DFT results

Na4TiO4 [P-1], ion: Na, by: vacancy, directions: 1 by r²SCAN (on a learned potential's structures, which DFT didn't relax again where its forces were small, with any size correction from that potential's own relaxations) → E$_m$(V_Na) along the lowest-barrier path 0.56 eV